Calculated properties

Within r2SCAN+rVV10, the etch step (*O)2SiF2 + HCl(g) → (*O)SiClF2 + *OH (HCl breaking the Si-O back bond; once the site has reacted with 1 HF) on amorphous SiO₂ surface with 4.1 fluorine atoms per square nanometer (at the Si atom initially bonded to two F (1.56, 1.57 Å) and two O (1.60, 1.60 Å), 1.60 Å bond cleaved, 1.45 nm² surface cell) (remark: one patch of a glass that a learned potential made; one site of one small amorphous model; the surface is metastable, as it has a lower form; charges from the smooth valence density) is found to have a total Bader charge of the atoms that came from the gas (at the transition state) of -0.02 e and a total Bader charge of the atoms that came from the gas (with the products adsorbed) of -0.04 e.